DFT results

Q: What does transition-state theory on CCSD(T)//PBE0-D3(BJ) give for the gas-phase reaction GaMe2(OiPr) + NH3 → GaMe2(NH2) + iPrOH (remark: not checked against measurements; the saddle lies below the separated products; the reactants first form a complex; the barrier from the reactants' complex may be much higher)?
A: The log10 of the pseudo-first-order rate constant in s⁻¹ at 100 Pa of co-reactant and 200 °C is 3.4, the log10 of the pseudo-first-order rate constant in s⁻¹ at 100 Pa of co-reactant and 300 °C is 3.1 and the log10 of the pseudo-first-order rate constant in s⁻¹ at 100 Pa of co-reactant and 400 °C is 3.0.

Q: What does r2SCAN ΔSCF give for the N_As defect in GaAs (charge 0, atom: As with 4 Ga at 2.45 to 2.50 Å, 3.9 Å from the defect) (remark: such values missed their lab check; one k-point can split like atoms by about 0.3 eV)?
A: The As 3d core-level shift relative to the perfect crystal is -0.02 eV, the initial-state contribution to the As 3d core-level shift relative to the perfect crystal is 0.00 eV and the final-state relaxation contribution to the As 3d BE shift from the perfect-lattice value is -0.02 eV.

Task: estimate the B2GP-PLYP-D3(BJ)//ωB97X-D3(BJ) result for gaseous MoOCl(OMe) (name: chloro(methoxo)oxomolybdenum) (remark: the singlet is spin-contaminated, so the true gap may differ much).
Answer: singlet–triplet splitting ΔEST (singlet minus triplet, no ZPE) 0.21 eV

Task: estimate the PBEsol on r2SCAN geometries result for slip by [001] on (110) in RuTi (Pm-3m) (remark: not checked against measurements).
Answer: unstable SFE with out-of-plane relaxation only 2182 mJ/m²

Q: What does LAK + Landauer transport give for S solute at the 52.2° asymmetric Σ75 (3 -4 0)/(2 -11 10) boundary in RuAl (CsCl structure) (lowest arrangement found, 3.0 solute atoms per nm²) (remark: the same calculation in r2SCAN missed its lab check on pure metals' clean boundaries; the solute changed the boundary's structure)?
A: The solute-induced increase in specific grain boundary resistance is 0.347 fΩ m², the AR is 1.76 fΩ m², the mean probability of electron backscattering into the (3 -4 0) grain for incidence from that grain is 70.4 %, the mean probability of electron backscattering into the (2 -11 10) grain for incidence from that grain is 70.6 % and the Landauer conductance divided by cross-sectional area is 0.4004 ×10¹⁵ S/m².

Q: What does r2SCAN give for polar orthorhombic (space group No. 29) Hf0.5Zr0.5O2 co-substituted with Gd (6.25% of cation sites) and Ga (6.25% of cation sites) plus compensating O-site vacancies (3.12% of O sites) (stress-free, one quasi-random Hf14Zr14Gd2Ga2O62 cell)?
A: The one third of the trace of the static dielectric tensor at fixed strain is 25.5, the εaa(0) at fixed strain, a being the long axis is 20.5, the clamped static relative permittivity along b is 25.7 and the εc at fixed strain (static, polar axis) is 30.3.

Task: estimate the r2SCAN result for interstitial H diffusion in Nb2N (P-31m) (at the highest saddle for diffusion within the (001) plane, H next to 3 Nb and 1 N).
Answer: lower vibrational energy ħω of H perpendicular to the migration path (host atoms fixed) 190 meV and higher H vibrational frequency ħω normal to the jump path in a rigid host lattice 237 meV

Task: estimate the HSE06-D3(BJ)//r2SCAN+rVV10 result for the reaction [C5H7O2]* + MoO2Cl2 → Cl* + [C5H7O2]MoO2Cl* at a full inhibitor layer of acetylacetone (enol) (bound by Hacac + OH* → C5H7O2* + H2O; 3.0 per nm²) on hydroxylated m-ZrO2(-111) with 4.5 bridging OH/nm² (1.33 nm² cell) (remark: not checked against measurements; an unconfirmed saddle).
Answer: transition-state energy relative to the separated reactants 0.07 eV and Ea from the adsorbed state 0.90 eV

Task: estimate the transition-state theory on optB88-vdW//r2SCAN+rVV10 result for bis(ethylcyclopentadienyl)ruthenium adsorbed on a full inhibitor layer of trimethoxy(propyl)silane (bound by Si(nPr)(OMe)3 + H* → SiC5H13O2* + CH4O; 2.0 per nm²), less one molecule per cell, on a-TiO2 with a surface OH coverage of 4.1 per nm² (1.46 nm² cell, gas at 10 Pa) (remark: not checked against measurements; one patch of a glass that a learned potential made; with estimated vibrations).
Answer: log₁₀ of the equilibrium fractional surface coverage of the undissociated molecule at 250 °C, reactions excluded -3.7

Task: estimate the HSE06 result for S migration by the interstitial mechanism in beta-Si3N4 (P63/m) (path: the lowest for long-range travel along one line, charge 0) (remark: not checked against measurements).
Answer: lowest eigenvalue of the saddle-point elastic dipole tensor relative to the orientation-averaged ground state (positive for lattice expansion) -13.1 eV, middle eigenvalue of ΔP = P_saddle − ⟨P_ground state⟩, with ⟨ ⟩ the average over orientations (positive for lattice expansion) -1.2 eV and largest principal value of the saddle-point elastic dipole tensor relative to the orientationally averaged ground-state dipole tensor (positive for lattice expansion) 6.1 eV

Q: What does HSE06 on r2SCAN+rVV10 geometries give for a free-standing (101) film of 6 cation layers cut from polar orthorhombic (Pmn21) HfO2 (indexed on a 3.4 × 5.1 × 3.8 Å cell, 1×2 cell, with 1 × (O²⁻ added on the positive face and O²⁻ taken off on the negative face) per 52 Å² cell) (remark: not checked against measurements; it may have no barrier to the lower form; only metastable; the k-mesh can miss a band edge)?
A: The electron affinity from the bulk CBM at the positive polar surface is 3.94 eV and the EA (bulk band edge, negative polar face) is 3.30 eV.

Task: estimate the HSE06//r2SCAN+rVV10 result for the reaction H(surface) + 1/2 F2(g) → F(surface) + 1/2 H2(g) on Si0.5Ge0.5(100)-(2×1), with one H on each dimer atom, after replacing 1.6 H per nm² by F (1.23 nm² cell) (remark: r2SCAN+rVV10 missed its lab check on metals; one random arrangement of the alloy).
Answer: mean energy change of the reaction on going from zero to this coverage -3.76 eV

Q: What does ωB97M(2)//PBE0-D3(BJ) give for the gas-phase reaction TiCl3(NEt2) → TiCl2(NEt2) + Cl?
A: The BDE_298 is 413.1 kJ mol⁻¹.

Q: What does binary-encounter-Bethe (BEB) theory on Hartree-Fock orbitals with an ωB97M-V threshold give for gaseous BiBr3 (name: bismuth tribromide) (remark: not checked against measurements)?
A: The ⟨σ_ion v⟩ for Maxwellian electrons at kT_e = 2 eV is 4.9e-16 m³/s, the ⟨σ_ion v⟩ for Maxwellian electrons at kT_e = 3 eV is 4.3e-15 m³/s, the ⟨σ_ion v⟩ for Maxwellian electrons at kT_e = 5 eV is 2.7e-14 m³/s and the ⟨σ_ion v⟩ for Maxwellian electrons at kT_e = 10 eV is 1.3e-13 m³/s.

Q: What does transition-state theory on r2SCAN+rVV10 give for the reaction Ru(EtCp)2 → C14H17Ru* + H* (by C-H scission, on the surface's metal atoms; Ru(EtCp)2 = bis(ethylcyclopentadienyl)ruthenium) at a full inhibitor layer of thiophene (bound by thiophene → C4H3S* + ½ H2; 3.9 per nm²), less one molecule per cell, on clean TiN(100) surface (1.78 nm² cell, gas at 10 Pa) (remark: not checked against measurements; from a constrained structure, not a true saddle; with estimated vibrations)?
A: The Arrhenius activation energy of the surface reaction starting from the adsorbed state at 250 °C is 1.15 eV, the log10 of the prefactor of the reaction from the adsorbed state in s⁻¹ at 250 °C is 13.5, the log10(k/s⁻¹) from the adsorbed state at 250 °C is 2.4 and the log10 of the reaction probability per impingement at T = 250 °C is -5.8.

Q: What does r2SCAN+rVV10 on r2SCAN geometries give for an extra La atom in fluorosilicate glass (SiOF) with 7% F (charge +1, mean over cells) (remark: not checked against measurements; the glass is a bond-switching model; charge or spin leaves the guest in some cells; a lower path may be missing)?
A: The overall barrier to travel 10 Å from the most stable position is 2.26 eV.

Task: estimate the r2SCAN+rVV10 result for an I atom (bonded to Hf, and to W of the surface; one of 2 alike) of intact adsorbed HfI4 on clean (110) surface of tungsten (coverage 0.88 per nm²) (remark: partly dissociated, with a bond stretched by over 18%).
Answer: bond length d(I-Hf) 2.86 angstrom, length of the I-W bond to the substrate 2.90 angstrom and vertical distance above the highest heavy atom of the adsorbate-free surface 2.9 angstrom

Q: What does r2SCAN+rVV10 give for a surface Ru atom (bonded to O and 9 Ru, and to 2 C of the adsorbate; 1.0 Å below the adsorbate-free surface's top heavy atom) beside intact adsorbed benzaldehyde on (0001) face of ruthenium with 25% of its hcp hollows filled by oxygen in a 2×2 superstructure (coverage 0.99 per nm²) (remark: a bond of the surface opens)?
A: The bond length d(Ru-O) is 2.11 angstrom, the shortest Ru-Ru bond distance is 2.61 angstrom, the maximum Ru–Ru bond length is 2.84 angstrom, the closest Ru–C contact distance to the adsorbate is 2.35 angstrom and the length of the longest ruthenium–carbon bond to the adsorbed species is 2.43 angstrom.

Task: estimate the PBEsol ΔSCF on HSE06 geometries result for the mean line of the regular O atoms inside the amorphous In3GaZn2O8 in a stack of a-HfO2 on a-In3GaZn2O8 (remark: one small model of the interface).
Answer: O 1s BE vs. amorphous In3GaZn2O8 VBM (calibrated to one measured line) 529.04 eV

Task: estimate the r2SCAN molecular dynamics result for a recoiling Si atom in SiC (P63mc) (4H polytype, on one of the polytype's inequivalent sites, bonded to 4 C, 192-atom cell at 0 K, kicked along [-0.2 -0.8 1 0.35], 54° from pointing at a bonded neighbour, on a line that passes 0.7 Å from the Si atom 4.3 Å ahead, one trajectory after a recoil of 67.5 eV).
Answer: kinetic energy of the primary knock-on atom at 36.25 fs 0.04 eV, kinetic energy of the primary knock-on atom at 55.51 fs 0.19 eV, kinetic energy of the primary knock-on atom at 82.53 fs 2.55 eV, kinetic energy of the primary knock-on atom at 123.26 fs 0.00 eV, kinetic energy of the primary knock-on atom at 184.46 fs 0.10 eV and kinetic energy of the primary knock-on atom at 276.29 fs 0.13 eV

Q: What does LDA give for Gd-doped layered hexagonal GaN (33.3% of cation sites, layers held flat) (stress-free, one quasi-random Ga32Gd16N48 cell) (remark: not checked against measurements)?
A: The ΔE vs. wurtzite (B4) is 262.8 meV per formula unit.

Task: estimate the rev-vdW-DF2 result for CO2/Rh(111).
Answer: change in zero-point vibrational energy (ZPVE) upon adsorption 0.01 eV, q_ads (Bader) -0.04 e, work function change upon adsorption at one adsorbate per 1.01 nm² -0.09 eV and highest adsorbate normal-mode frequency (harmonic approximation) 2323 cm-1

Q: What does transition-state theory on rev-vdW-DF2//r2SCAN+rVV10 give for the reaction C4H9S* + H2 → BuSH + H* at a full inhibitor layer of butanethiol (bound by BuSH → C4H9S* + ½ H2; 6.1 per nm²) on bare Cu(111) (1.48 nm² cell, gas at 10 Pa) (remark: r2SCAN+rVV10 missed its lab check on layers' densities and losses; a higher saddle may lie on the way)?
A: The log10 of the net rate per site in s⁻¹ at 150 °C, for this reaction in the absence of competing ones is -10.4, the log10 of the net rate per site in s⁻¹ at 250 °C, for this reaction in the absence of competing ones is -7.8, the log10 of the net rate per site in s⁻¹ at 350 °C, for this reaction in the absence of competing ones is -6.0 and the log10 of the net rate per site in s⁻¹ at 450 °C, for this reaction in the absence of competing ones is -4.8.

Q: What does r2SCAN+rVV10 give for a surface Si atom (bonded to F and 3 O; 1.4 Å below the surface's top heavy atom; one of 4 alike) of (101)-oriented α-cristobalite SiO2 with 4.9 × 10¹⁴ surface F atoms/cm²?
A: The bond length d(Si-F) is 1.57 angstrom, the d_min(Si–O) is 1.61 angstrom and the length of the longest silicon–oxygen bond is 1.62 angstrom.

Q: What does r2SCAN-D4//ωB97X-D3(BJ) give for I⁻ formation from gaseous HfCl3I by electron-induced ion-pair dissociation, leaving HfCl3⁺ (remark: not checked against measurements)?
A: The thermochemical threshold Eth(0 K) is 8.48 eV.

Q: What does LDA give for two-layer SnSe2 in antiparallel alignment with one layer translated half the way from AbC AcB to AbC BaC stacking (sites lettered from the bottom, anions in capitals, doped by two symmetric gates, carriers at 300 K, atoms held fixed) (remark: not checked against measurements)?
A: The electronic free energy relative to AbC AcB stacking with 3×10¹³ holes per cm² is 32.38 meV per unit cell, the electronic free energy relative to AbC AcB stacking with 1×10¹³ holes per cm² is 32.10 meV per unit cell, the electronic free energy relative to AbC AcB stacking with 0.3×10¹³ holes per cm² is 31.98 meV per unit cell, the electronic free energy relative to AbC AcB stacking with no carriers is 31.93 meV per unit cell, the electronic free energy relative to AbC AcB stacking with 0.3×10¹³ electrons per cm² is 31.20 meV per unit cell and the electronic free energy relative to AbC AcB stacking with 1×10¹³ electrons per cm² is 29.64 meV per unit cell.

Task: estimate the r2SCAN on r2SCAN+rVV10 geometries result for a C atom (bonded to O and Co; one of 2 alike) of intact adsorbed Co(CO)3(NO) on clean NiAl(110) surface (coverage 1.08 per nm²).
Answer: Bader atomic charge q(C) in the electronic ground state 1.08 e, Bader charge on core-ionised C, counting the hole's positive charge 0.42 e, number of electrons gained by the adsorbate on core-hole formation from Bader analysis, which overestimates the charge transfer 0.96 and max–min spread in initial-state C 1s chemical shifts among like atoms 0.08 eV

Task: estimate the r2SCAN-D4//ωB97X-D3(BJ) result for the gas-phase dissociative electron attachment e⁻ + Bi(OtBu) → Bi⁻ + OtBu (remark: not checked against measurements).
Answer: thermochemical threshold Eth(0 K) 1.11 eV

Task: estimate the PBE0-D3(BJ)/SMD//B3LYP-D4 result for the aqueous cleavage of the Ti-O bond of Ti(OH)3-OSi(OH)3 (a cluster model of a silicate of Ti) by H2O2 (keeping its O-O bond) (3 further explicit waters, etchant at 1 mol/L, a path on which the metal first binds the new group) (remark: this method missed its lab check; the change with temperature is unreliable; a lower path may exist; the metal has fewer neighbors than in many solids, so may react far more easily than its film; the metal may hold too few waters; ωB97M-V's barriers on metals are below measured ones; forms with a further bridge, which can be much lower, were left out).
Answer: log₁₀(k_TST/s⁻¹) per bond (80 °C, [etchant] = 1 M) 4.1

Q: What does DD-r2SCAN give for the Mg_Ga defect in beta-Ga2O3 (on the Ga site with 6 O neighbours at a mean 2.00 Å, net spin 1 μB at charge 0 and 0 μB at charge -1) (remark: this level is far from its measurements)?
A: The acceptor ionization energy (0/1−) is 1.60 eV and the transition level ε(0/1−) measured down from the CBM is 3.95 eV.
Measurements on Ga2O3 (β, C2/m) find a defect level above the valence band of 1.1 eV (single crystal, for Mg, acceptor (0/-), level assumed equal to activation energy, resistivity activation energy) and a defect level above the valence band of 1.05 eV (for Mg, acceptor, peak specific to Mg doping, approximate, PICTS).

Task: estimate the r2SCAN+rVV10 result for w-AlN:Sc with Sc at 27.1% of cation sites ((0001) film at +1% biaxial strain, one quasi-random Al35Sc13N48 cell, uniform polarization reversal through the layered hexagonal structure) (remark: not checked against measurements).
Answer: barrier height for polarization switching 206.5 meV per formula unit and energy difference between the reversed and initial states at fixed dopant positions 2.9 meV per formula unit

Q: What does r2SCAN ΔSCF on r2SCAN+rVV10 geometries give for a B atom (bonded to 3 C, and to O of the surface) of intact adsorbed BMe3 on hydroxylated alpha-phase Al2O3 (0001) with 15.3 × 10¹⁴ bridging OH groups per cm² (coverage 0.73 per nm²) (remark: its lab check passed, but had no case like this)?
A: The B 1s XPS binding energy referred to the vacuum level of the surface before adsorption and calibrated to a single measured peak is 193.49 eV.